| Formula | Symmetry | System | Method | Remark | Result |
|---|---|---|---|---|---|
| Sr₅Ga₅Bi | P6̄m2, #187 | substitutional In on the Bi site, sublattice concentration 1/4 | PBEsol | - | density of states within about 0.4 eV of the Fermi level 0.340 states/eV per atom |
| YRhAu₂ | P4/mmm, #123 | neutral missing Au atom, 32-site supercell | r2SCAN-L | - | density of states within about 0.4 eV of the Fermi level 0.189 states/eV per atom |
| Ba₂SrB₂O₆ | C2/m, #12 | (100) facet, thickness t = 8.5 Å | WC | - | electron affinity 1.01 eV |
| MgZr₃N | Pm3̄m, #221 | substitutional P on the N site, sublattice concentration 1/8 | r²SCAN | - | density of states within about 0.4 eV of the Fermi level 0.558 states/eV per atom |
| δ-Al3Ni2 | P-3m1 | (11-20) surface, 8.0 Å film | PBEsol | - | work function 4.77 eV |
| Sc₃Ir₂Co | Cmmm, #65 | (010) facet, thickness t = 20.1 Å | PBEsol | - | surface energy 2.05 J/m2 |
| MgBe₂P₂ | P3̄m1, #164 | - | r2SCAN-L | doubtful: it includes the strain energy of another functional's geometry | energy of formation -0.54 eV/atom |
| Ca₃Ga₂Ge₂ | Immm, #71 | (010) facet, thickness t = 11.1 Å | BEEF-vdW | doubtful: it includes the strain energy of another functional's geometry | surface energy 0.97 J/m2 |
| Heusler TiCu₂Al | - | substitutional Co on the Al site, sublattice concentration 1/8 | r²SCAN | - | substitution energy 1.20 eV |
| Al₄N₃P | Pm, #6 | substitutional As on the P site, sublattice concentration 1/4 | LDA | - | calculated widest gap near the Fermi level 0.319 eV; calculated gap between filled and empty levels 0.319 eV |
| Na₂InGaSe₄ | I4̄, #82 | (100) facet, thickness t = 6.7 Å | PBEsol | - | calculated band gap 1.20 eV |
| In₆PAs₄Sb | P3m1, #156 | substitutional Mg on the In site (site 4 of 6), sublattice concentration 1/18 | r²SCAN | - | substitution energy -0.11 eV |
| Ni8Sb | I4/mmm | (001) surface, 5.4 Å film | r2SCAN+rVV10 | doubtful | density of states within about 0.2 eV of the Fermi level 1.069 states/eV per atom; spin polarisation near the Fermi level -73.37 % |
| IrO2 | P42/mnm | Se substituting for Ir, 25% Se | r2SCAN+SOC | - | density of states within about 0.4 eV of the Fermi level 0.409 states/eV per atom |
| AgCu₉ | P4/m, #83 | neutral missing Cu atom (next to 12 Cu), 30-site supercell | r2SCAN+D3(BJ)+SOC | - | density of states within about 0.4 eV of the Fermi level 0.282 states/eV per atom |
| ZrNb2WN4 | P3m1 | Ta substituting for Nb (site 1 of 2), 1 in 8 | vdW-DF3-opt1 | - | substitution energy 0.08 eV |
| NiGeO₃ | R3̄, #148 | - | PBEsol | doubtful | hole mass (harmonic mean over directions) 5.072 m_e |
| In₄HgTe₃ | P2/c, #13 | neutral missing In atom (next to 2 Hg and 4 Te), 32-site supercell | LDA | - | density of states within about 0.4 eV of the Fermi level 0.380 states/eV per atom |
| AgNiSO₄F | P1̄, #2 | neutral missing O atom (site 2 of 4), 32-site supercell | PBEsol | - | calculated gap between filled and empty levels 0.648 eV |
| ScAl₂ | P6₃/mmc, #194 | (101̄0) facet, thickness t = 4.6 Å | optB88-vdW | doubtful: it includes the strain energy of another functional's geometry | surface energy 1.35 J/m2 |
| BaIr2Sn2 | Cmme | Pt substituting for Ir (4-fold site), 1 in 12 | LDA | doubtful: it includes the strain energy of another functional's geometry | substitution energy -0.64 eV |
| SnGeIn4Te8 | C2/m | sheet, 2 layers | HISS | doubtful: this k-mesh is coarse for a metal | electron affinity 4.96 eV |
| Ta₃Ni₂ | I4/mmm, #139 | - | r2SCAN+rVV10 | - | volume 14.9 Å³/atom |
| SrCaPdGa | Amm2 | (010) surface, 10.9 Å film | PBEsol | - | density of states within about 0.2 eV of the Fermi level 0.685 states/eV per atom |